With r2SCAN + SOC, we obtain for VO2F (P1) an energy separation of the spin-split valence bands of 0.00 meV and a SOC-induced conduction-band spin splitting of 15 meV. With r2SCAN+rVV10, we obtain for La$_4$Te$_7$ (P$\bar{4}$2m) a Te 5p-band center vs. E$_F$ (occupied states) of -2.96 eV. With r2SCAN+rVV10, we obtain for CrTe2F (R-3m) (remark: elastically unstable) a mass density of 5.21 g/cm3. Calculations on IrTiTe$_4$ (P2/m) with r2SCAN+rVV10 yield an imaginary part of the interband dielectric function at 0.5 eV of 9.6, an imaginary part of the interband dielectric function at 0.75 eV of 16, an imaginary part of the interband dielectric function at 1 eV of 12, an imaginary part of the interband dielectric function at 1.25 eV of 12, an imaginary part of the interband dielectric function at 1.5 eV of 14 and an imaginary part of the interband dielectric function at 2 eV of 15.